okayamalite (Ca2B2SiO7), -1% uniaxial strain parallel to [100] by r²SCAN => calculated band gap 6.60 eV
Al3 B1 N6 Sc2 (space group R3), +3% (0001) biaxial strain, out-of-plane dimension fixed by PBEsol => calculated band gap 2.93 eV